Computed values

the reaction Ta(CH3)3Cl2* → Ta(CH2)(CH3)2Cl2* + H* on Si-terminated TaSi2(10-12) precovered with 17.7 Ta per nm², 1.53 nm² cell by rev-vdW-DF2 (remark: the layer has a lower arrangement that the search missed) => C-H bond length in the transition state (breaking bond) 1.60 angstrom, modulus of the imaginary harmonic frequency of the transition structure on a rigid slab 892 cm⁻¹, net adsorbate charge at the transition state from Bader analysis -1.58 e, ZPE correction to the forward barrier -0.09 eV
CH* → C* + H* on O-precovered Ir(111) (9.7 O atoms/nm²), 1.03 nm² cell by rev-vdW-DF2 (remark: the barrier may be too high, as the path starts above the reactants' lowest state; the layer rearranges into a higher form than its reference, and a lower one may exist; the search may have missed a lower arrangement of the layer) => C-H bond length in the transition state (breaking bond) 1.60 angstrom, modulus of the imaginary harmonic frequency of the transition structure on a rigid slab 842 cm⁻¹, net adsorbate charge at the transition state from Bader analysis -0.34 e, ZPE correction to the forward barrier -0.14 eV
CH2NH2_ads → CHNH2_ads + H_ads on aluminum-terminated NiAl(100) by rev-vdW-DF2 => C-H bond length in the transition state (breaking bond) 1.80 angstrom, modulus of the imaginary harmonic frequency of the transition structure on a rigid slab 527 cm⁻¹, net adsorbate charge at the transition state from Bader analysis -0.88 e, ZPE correction to the forward barrier -0.18 eV
reaction NiCp(NO)* → Ni(cyclo[CCHCHCHCH])(NO)* + H* on Ni/Si-terminated NiSi(111) precovered with 5.2 CH3 per nm², 1.16 nm² cell by rev-vdW-DF2 (remark: the barrier may be too high, as the path starts above the reactants' lowest state; the layer rearranges into a higher form than its reference, and a lower one may exist) => C-H bond length in the transition state (breaking bond) 1.97 angstrom, modulus of the imaginary harmonic frequency of the transition structure on a rigid slab 326 cm⁻¹, net adsorbate charge at the transition state from Bader analysis -2.16 e, ZPE correction to the forward barrier -0.16 eV
reaction Rh(CH2CHCHCH2)(Cp)* → Rh(cyclo[CCHCHCHCH])(CH2CHCHCH2)* + H* on Rh(111) precovered with 5.7 NH per nm², 1.57 nm² cell by rev-vdW-DF2 => C-H bond length in the transition state (breaking bond) 1.61 angstrom, modulus of the imaginary harmonic frequency of the transition structure on a rigid slab 740 cm⁻¹, net adsorbate charge at the transition state from Bader analysis -0.30 e, ZPE correction to the forward barrier -0.14 eV
the reaction Mo(C6H6)(CO)3* → Mo(cyclo[CCHCHCHCHCH])(CO)3* + H* on Mo(110) precovered with 11.4 H per nm², 1.75 nm² cell by rev-vdW-DF2 (remark: the barrier may be too high, as the path starts above the reactants' lowest state) => C-H bond length in the transition state (breaking bond) 1.70 angstrom, modulus of the imaginary harmonic frequency of the transition structure on a rigid slab 952 cm⁻¹, net adsorbate charge at the transition state from Bader analysis -2.19 e, ZPE correction to the forward barrier -0.23 eV
surface reaction Ti(CH3)Cl3* → Ti(CH2)Cl3* + H* on the silicon-terminated (111) face of C54-phase TiSi2 at an initial N(CH3)2 coverage of 3.7 per nm², 1.36 nm² cell by rev-vdW-DF2 (remark: the barrier may be far too high, as the path may not begin at the reactant's lowest pose) => C-H bond length in the transition state (breaking bond) 1.52 angstrom, modulus of the imaginary harmonic frequency of the transition structure on a rigid slab 933 cm⁻¹, net adsorbate charge at the transition state from Bader analysis -1.19 e, ZPE correction to the forward barrier -0.09 eV
reaction Co(acac)3* → Co(CH3C(O)CHC(CH2)O)(acac)2* + H* on Co/Si-terminated CoSi(100) precovered with 3.8 I per nm², 1.56 nm² cell, acac: acetylacetonate by rev-vdW-DF2 (remark: the search may have missed a lower arrangement of the layer) => C-H bond length in the transition state (breaking bond) 1.55 angstrom, modulus of the imaginary harmonic frequency of the transition structure on a rigid slab 1002 cm⁻¹, net adsorbate charge at the transition state from Bader analysis -0.83 e, ZPE correction to the forward barrier -0.15 eV
reaction Ru(C6H6)(chd)* → Ru(cyclo[CH2CHCHCHCHCH])(C6H6)* + H* on Ru(10-15) precovered with 1.2 chd per nm², 1.69 nm² cell, chd: 1,3-cyclohexadiene by rev-vdW-DF2 (remark: DFT didn't follow the whole path) => C-H bond length in the transition state (breaking bond) 1.11 angstrom, modulus of the imaginary harmonic frequency of the transition structure on a rigid slab 203 cm⁻¹, net adsorbate charge at the transition state from Bader analysis -0.67 e
reaction Co(iPr-dad)2* → Co(CH3CH(CH3)NCHCNCH(CH3)CH3)(iPr-dad)* + H* on Si-terminated CoSi2(111) precovered with 2.0 N(CH3)2 per nm², 1.49 nm² cell, iPr-dad: 1,4-diisopropyl-1,4-diazabutadiene by rev-vdW-DF2 (remark: the barrier may be too high, as the path starts above the reactants' lowest state) => C-H bond length in the transition state (breaking bond) 1.34 angstrom, modulus of the imaginary harmonic frequency of the transition structure on a rigid slab 536 cm⁻¹, net adsorbate charge at the transition state from Bader analysis -0.46 e, ZPE correction to the forward barrier -0.16 eV